r2SCAN on HSE06 geometries predicts that the hydrogen-titanium pair (H_i–Ti_Hf) in HfO2 (space group Pca21) (charge 0, spin 1/2, about C1 symmetry) (remark: the electron may be partly the host's own) has a total spin population on the H atoms of 0.01 electrons, a total spin population on the Hf atoms of 0.02 electrons, a total spin population on the O atoms of 0.07 electrons and a total spin population on the Ti atoms of 0.89 electrons.

r2SCAN+rVV10 gives the reaction P-O + HBr → P-Br + H-O of one molecule with one P-O bond in borophosphosilicate glass (Si28B6P4O75, B:P:Si = 3:2:14) (at one 1.58 Å bond picked as typical, with the attacked P bonded to 4 O, and the leaving O to 1 B and 1 P at an angle of 140° to the bond, at the transition state) (remark: the glass is a bond-switching model; the highest of 2 saddles) an imaginary frequency ωi of the unstable mode in an otherwise rigid glass of 1324 cm^-1, a r(P_attacked–O_leaving) of 2.00 Å, an internuclear distance r between the attacked phosphorus and the bromine of the attacking molecule of 2.31 Å, a distance d(Br–H) between the molecule's Br and the H being transferred of 2.99 Å and a distance between the leaving-group oxygen and the transferring hydrogen of 1.26 Å.

harmonic transition-state theory on rev-vdW-DF2 gives the reaction CHCHNH2* → CHCHNH* + H* on Al-terminated Ni2Al3(10-11) (remark: this method missed its lab check on barriers) a log10(k1/s⁻¹), forward step, T = 200 °C of 5.3, a log10(k1/s⁻¹), forward step, T = 300 °C of 6.8, a log10(k1/s⁻¹), forward step, T = 400 °C of 7.9 and a lg(k_rev/s⁻¹) at 300 °C, site-normalised, unit coverages of -0.5.

harmonic transition-state theory on rev-vdW-DF2 predicts that the surface reaction SiBrI2_ads → SiBrI_ads + I_ads on tetragonal MoSi2(110) terminated by both Mo and Si atoms (remark: this method missed its lab check on barriers; further bonds break past the saddle) has a log10(k1/s⁻¹), forward step, T = 200 °C of 11.2, a log10(k1/s⁻¹), forward step, T = 300 °C of 11.4, a log10(k1/s⁻¹), forward step, T = 400 °C of 11.5 and a lg(k_rev/s⁻¹) at 300 °C, site-normalised, unit coverages of 9.6.

r2SCAN on r2SCAN+rVV10 geometries gives a C atom (bonded to 3 C and Hf; one of 2 alike) of intact adsorbed Hf(MeCp)2Me(OMe) on hydroxylated (-111) surface of monoclinic ZrO2 with 4.5 bridging OH groups per nm² (coverage 0.75 per nm²) a ground-state QTAIM charge of C of -0.06 e, a Bader charge of C with the core hole (hole charge included) of -1.25 e, a change in adsorbate Bader electron population from the ground state to the core-hole state (overestimates electron transfer) of 0.12 and a difference between the highest and lowest initial-state C 1s shifts of like atoms of 0.14 eV.

r2SCAN predicts that a metal with a share of the trapped electrons at an O vacancy (charge 0) in amorphous multicomponent oxide with In, Ga and Zn cations in a mole ratio of 4:1:1 (remark: such values missed their lab check; a learned potential made the glass; some sites aren't minima in HSE06) has an average absolute value of e²qQ/h (C_Q) for ⁷¹Ga at 8 such sites occupied by gallium of 16.3 MHz, a minimum magnitude of C_Q(⁷¹Ga) over 8 such Ga sites of 9.7 MHz, a maximum absolute ⁷¹Ga quadrupolar coupling constant C_Q among 8 sites where that atom is Ga of 22.2 MHz and a 1σ spread in the absolute ⁷¹Ga quadrupole coupling constant C_Q across 8 sites where the atom is Ga of 4.3 MHz.

PBEsol ΔSCF on r2SCAN+rVV10 geometries predicts that a Cl atom (bonded to Al) of intact adsorbed AlMe2Cl on non-crystalline SiO2 carrying 4.1 fluorine atoms per nm² of surface (coverage 0.69 per nm²) (remark: not checked against measurements; one small patch, and a learned potential made the glass; the surface is metastable, as it has a lower form; at best metastable, as a reacted form is lower) has a Cl 2p3/2 core-level shift vs. gas-phase dimethylaluminum chloride (Cl bonded to Al) of -0.96 eV.

rev-vdW-DF2//r2SCAN+rVV10 gives the etch step (*Si)2SiCl2 + H(g) → (*Si)SiHCl2 + *Si• (H• breaking the Si-Si back bond; once the site has reacted with 1 Cl2) on Si(111), with one Cl on each top Si atom (1.15 nm² cell) (remark: not checked against measurements; an adsorbed atom starts beneath the surface; includes the strain of a crowded layer) an adsorption energy before reaction (negative if bound) of -0.07 eV.